{"formula": "hydrogen solute at the Σ11[1-10](113) symmetrical tilt grain boundary in face-centered cubic iridium", "case": "one solute atom per 0.86 nm²", "xc": "RPBE", "remark": "the same calculation in r2SCAN missed its lab check", "energy change on moving the solute from an interstitial site in bulk Ir to the most stable segregation site [eV]": -0.39}
{"formula": "interfacial N in the Ir(111)/Ti-TiN(111) coincidence interface (Ti-terminated TiN)", "case": "one solute atom per 1.02 nm², matched at 16:13 surface cells, rotated by 13.9°, TiN strained by 0.8% and 0.8%", "xc": "RPBE", "remark": "not checked against measurements; an idealized interface, with no sites tried inside the TiN", "energy change on moving the solute from an interstitial site in bulk Ir to the most stable segregation site [eV]": -2.42}